hexagonal La2O3(0001) with 5.8 HBr nm⁻² adsorbed on the initially clean surface, removal of one surface atom as H2O(g), 1.20 nm² cell | HSE06//r2SCAN+rVV10 (remark: not checked against measurements; a rebuilt layer, which a real surface needn't reach; an upper bound) | energy cost of removal at the easiest site found, with any ligands abstracted from the surface: 0.70 eV
Si(111)-H surface with 6.9 nm⁻² of additional adsorbed H on top of one H per top Si atom, removal of one surface atom as SiH4(g), 1.15 nm² cell | RPBE//r2SCAN+rVV10 (remark: not checked against measurements; a rebuilt layer, which a real surface needn't reach; an upper bound) | energy cost of removal at the easiest site found, with any ligands abstracted from the surface: 0.45 eV
initially bare Ge(100), with buckled dimers (p(2×2)), after adsorbing 7.8 Cl per nm², removal of one surface atom as GeCl2(g), 1.28 nm² cell | HSE06//r2SCAN+rVV10 (remark: not checked against measurements; a rebuilt layer, which a real surface needn't reach; an upper bound) | energy cost of removal at the easiest site found, with any ligands abstracted from the surface: 0.49 eV
H-capped 4H-SiC(000-1) with 9.2 H per nm² swapped for Br (one H on every top C before exchange), removal of one surface atom as SiBr4(g), 0.98 nm² cell | rev-vdW-DF2//r2SCAN+rVV10 (remark: not checked against measurements; a rebuilt layer, which a real surface needn't reach; an upper bound; its electronic state is in doubt; on the hexagonally stacked one of this polytype's two terraces) | energy cost of removal at the easiest site found, with any ligands abstracted from the surface: 4.10 eV
Br-adsorbed ZrN(100) (θ = 14.3 Br/nm², initially adsorbate-free surface), removal of one surface atom as ZrBr4(g), 0.84 nm² cell | RPBE//r2SCAN+rVV10 (remark: not checked against measurements; a rebuilt layer, which a real surface needn't reach; an upper bound; its electronic state is in doubt) | energy cost of removal at the easiest site found, with any ligands abstracted from the surface: 2.97 eV
initially bare GaN(10-10), after replacing 1.0 N per nm² by 3 Br each, removal of one surface atom as GaBr3(g), 0.99 nm² cell | HSE06//r2SCAN+rVV10 (remark: not checked against measurements; an upper bound) | energy cost of removal at the easiest site found, with any ligands abstracted from the surface: 4.54 eV
initially bare Nb(110), after adsorbing 1.1 S per nm², removal of one surface atom as Nb(g), 0.92 nm² cell | RPBE//r2SCAN+rVV10 (remark: not checked against measurements; an upper bound) | energy cost of removal at the easiest site found, with any ligands abstracted from the surface: 7.69 eV
S/Al(100) with 9.4 S atoms nm⁻² adsorbed on the originally clean surface, removal of one surface atom as Al(g), 1.27 nm² cell | r2SCAN+rVV10 (remark: not checked against measurements; a rebuilt layer, which a real surface needn't reach; an upper bound) | energy cost of removal at the easiest site found, with any ligands abstracted from the surface: 3.68 eV
diamond(100)-(2×1), with one H on each dimer atom, after adsorbing 2.0 O per nm², removal of one surface atom as CO2(g), 1.01 nm² cell | RPBE//r2SCAN+rVV10 (remark: not checked against measurements; a rebuilt layer, which a real surface needn't reach; an upper bound) | energy cost of removal at the easiest site found, with any ligands abstracted from the surface: 0.73 eV
NiSi(010) (Pnma, b < a and b < c) with 3.5 S atoms per nm² adsorbed on the clean surface, removal of one surface atom as SiS(g), 1.13 nm² cell | rev-vdW-DF2//r2SCAN+rVV10 (remark: not checked against measurements; a rebuilt layer, which a real surface needn't reach; an upper bound; the starting surface has a lower form) | energy cost of removal at the easiest site found, with any ligands abstracted from the surface: 4.60 eV
fluorinated monoclinic ZrO2(001), with 7.5 bridging F per nm², after replacing 5.6 O per nm² by 2 F each, removal of one surface atom as ZrF4(g), 1.07 nm² cell | rev-vdW-DF2//r2SCAN+rVV10 (remark: not checked against measurements; an upper bound) | energy cost of removal at the easiest site found, with any ligands abstracted from the surface: 2.70 eV